Computed values

## Al at a Σ = 19 (116)[1-10] symmetric tilt GB in body-centred cubic Mo, one solute atom per 0.61 nm²
DFT-r2SCAN results
remark: only its sign was checked against measurements
Rice-Wang embrittlement energy per solute atom, signed negative for embrittlers and positive for cohesion enhancers, solute not redistributed after cleavage: -0.51 eV
segregation-induced change in ideal work of fracture per unit area, solute staying at its as-cleaved site: -0.13 J m⁻²

## Cl at the coincidence interface between Ir(111) and bilayer graphene, one solute atom per 0.83 nm², matched at 13:16 surface cells, rotated by 13.9°, graphene strained by -0.5% and -0.5%
RPBE+D4 results
remark: the same calculation in r2SCAN missed its lab check; an idealized interface, with no sites tried inside the graphene
Rice-Wang ΔW_sep per solute, solute retained on the cleaved Ir surface (< 0 embrittling): -1.87 eV

## interfacial S in the Cu(111)/N-TiN(111) coincidence interface (N-terminated TiN), one solute atom per 0.66 nm², matched at 4:3 surface cells, rotated by 30°, TiN strained by -2.4% and -2.4%
DFT-PBEsol results
remark: the same calculation in r2SCAN missed its lab check; an idealized interface, with no sites tried inside the TiN
Rice-Wang ΔW_sep per solute, solute retained on the cleaved Cu surface (< 0 embrittling): -1.94 eV

## Σ3 (112)[1-10] symmetric tilt CSL boundary in CsCl-type NiAl with Ni substituted by Mn, one solute atom per 0.80 nm²
DFT-PBEsol results
remark: not checked against measurements
Rice-Wang strengthening energy per solute atom (positive = strengthening, negative = embrittling), solute in its most stable site on either fracture surface: 0.06 eV